DFT results

When Fe on Ga's site in CuAu-I ordered InGaAs2 (P-4m2) (net spin 5 μB at charge 0 and 4 μB at charge -1) is calculated with DFT-HSE06, the (−1/0) level relative to the valence band maximum is 0.21 eV and the (−1/0) level's depth below the conduction band minimum is 0.42 eV.